Simulation summary

formula  space group  case  theory  ⟨d_NN⟩ [Å]  separation of the film's two opposite outermost atomic planes [Å]  shortest interatomic distance [Å]
(11-20) TiTaC surface  No. 156  slab thickness = 9.2 Å  GGA-PBEsol  2.079  7.535  2.021